Simulation summary

Formula & Symmetry & Functional & Crystallographic density D_x [g/cm³] & Formation energy ΔE_cp relative to the most competing phases [meV/atom] & Cohesion energy [eV atom⁻¹] & N(E_F) [per eV per atom] \\
\hline
AlHg2Mg2 & P3 & DFT (r2SCAN) & 8.00 & 18 & 1.75 & 0.35 \\